DFT results

compound	symmetry	case	functional	surface formation energy [J m-2]
Mg$_{2}$ZnO$_{3}$ (magnesium zinc oxide)	Immm, orthorhombic	(001) face, 9.1 Å thick film	DFT (PBE)	2.0